Within HSE03, P substituting for Te (site 4 of 5) in Pb4Zn2SeTe5 [Pm] (10% P) is found to have a calculated widest gap near the Fermi level of 0.514 eV and a calculated gap between filled and empty levels of 0.000 eV.